DFT results

Within DFT-r2SCAN, Cu2 S3 Si1 (space group Cmc2₁, No. 36) is found to have a longest distance from Si to its first shell of neighbours of 2.248 Å.